Simulation summary

With r2SCAN+rVV10//rev-vdW-DF2, we obtain for (CH3)2NNH2* dissociation to CH3N(CH2)NH2* and H* on the PhEt-covered Mo(110) surface (1.7 PhEt/nm²) (1.75 nm² cell, PhEt: ethylbenzene) (remark: the same calculation in rev-vdW-DF2 missed its lab check on clean surfaces' barriers; the search may have missed a lower arrangement of the layer; any barrier to entering the layer is left out) an apparent activation energy relative to the gas-phase reactant of -1.08 eV. Calculations on the surface reaction Ir(CH2CHCH2)(CO)3(ads) → Ir(CO)3(ads) + CH2CHCH2(ads) on NH-covered Ir(211) (7.7 NH per nm²) (1.82 nm² surface supercell) with RPBE//rev-vdW-DF2 (remark: the barrier may be far too high, as the path may not begin at the reactant's lowest pose) yield an apparent activation energy relative to the gas-phase reactant of 1.25 eV and an ETS(covered) − ETS(clean), both relative to the gas phase of 2.69 eV. With r2SCAN+rVV10//rev-vdW-DF2, we obtain for the reaction Ru(CH2CHCH2)2(cod)* → Ru(CH2CHCH2)(cod)* + CH2CHCH2* on Ru(0001) precovered with 10.1 H per nm² (1.59 nm² cell, cod: 1,5-cyclooctadiene) (remark: the same calculation in rev-vdW-DF2 missed its lab check on clean surfaces' barriers; the search may have missed a lower arrangement of the layer; any barrier to entering the layer is left out) an apparent activation energy relative to the gas-phase reactant of -0.93 eV. With rev-vdW-DF2, we obtain for the dissociation step Rh(CH2CHCH2)3(ad) → Rh(CH2CHCH2)2(ad) + CH2CHCH2(ad) on Rh(111) precovered with 1.9 × 10¹⁴ CH2CHCH2/cm² (1.57 nm² surface supercell) (remark: this method missed its lab check on clean surfaces' barriers; the barrier may be far too high, as the path may not begin at the reactant's lowest pose; any barrier to entering the layer is left out; DFT didn't follow the whole path) an apparent activation energy relative to the gas-phase reactant of -0.81 eV. Calculations on Al(CH3)2Cl* ⟶ Al(CH3)Cl* + CH3* on Al/Ni-terminated NiAl(110) with a CH2CHCH2 areal density of 3.2 per nm² (0.94 nm² surface supercell) with RPBE//rev-vdW-DF2 (remark: the barrier may be too high, as the path starts above the reactants' lowest state; the saddle has no imaginary mode on a rigid slab) yield an apparent activation energy relative to the gas-phase reactant of 1.21 eV and an ETS(covered) − ETS(clean), both relative to the gas phase of 1.15 eV.